DFT results

Pd4Au4Ge [I4/mmm] was studied in HSE12s, where its DOS near EF (about ±0.2 eV) equals 0.283 states/eV per atom, its shear modulus (VRH average) equals 23.03 GPa, its Hill Young's modulus EH equals 64.81 GPa, its elastic constant C11 equals 246.0 GPa, its elastic constant C12 equals 76.35 GPa and its elastic constant C13 equals 82.19 GPa. cubic Sn6SiO8 [F-43m] (2.5 GPa) was studied in HSE06, where its calculated lowest direct band-gap energy E_dir equals 2.319 eV. Within PBEsol, rhombohedral KNaBa2Br6 [R3] (-1.5% isotropic strain within the (0001) plane) is found to have a cell volume per atom of 38.0 Å³ per atom. Within PBEsol, CuAu-type CuInTe2 is found to have an E_f of -0.22 eV/atom. When CuInTe2 (I-42d) is measured, the formation enthalpy is -107.1 kJ/mol. tetragonal ordered AlAs0.5Sb0.5 [P-4m2] was studied in SCAN, where its conduction-band effective mass equals 0.17 m_e. rhombohedral Al5N2P2Sb [R3m] (+0.75% [11-20] uniaxial strain) was studied in LDA (remark: doubtful), where its DOS near EF (about ±0.2 eV) equals 0.207 states/eV per atom. tetragonal Co3Al2Si [P4/mmm] was studied in LDA, where its DOS near EF (about ±0.2 eV) equals 0.679 states/eV per atom, its DOS spin polarization near EF equals 5.99 % and its largest on-site spin moment equals 0.347 Bohr magnetons. Within HSE06, cubic LuIr4Au [F-43m] is found to have a calculated bandgap energy of 0.00 eV. Within HSE06, tetragonal MgO [P42/mnm] is found to have a calculated lowest direct band-gap energy E_dir of 5.031 eV. As measured, MgO (rock salt, Fm-3m) has a band gap of 7.7 eV. ZnIn3SbTe4 [P1] was studied in PET-OMat-S+D3(BJ) (machine-learned potential), where its shear modulus (VRH average) equals 16.14 GPa, its Hill Young's modulus EH equals 40.68 GPa, its ν (Hill average) equals 0.260, its vL (polycrystal) equals 2.944 km/s, its speed of sound (shear waves, polycrystal) equals 1.676 km/s and its Debye temperature from elastic wave velocities equals 172.1 K. monoclinic AlGaV2O8 [C2/m] was studied in r2SCAN, where its low-frequency dielectric constant equals 9.8. monoclinic ZnAu2F8 [C2/m] was studied in DSH, where its calculated lowest direct band-gap energy E_dir equals 5.865 eV.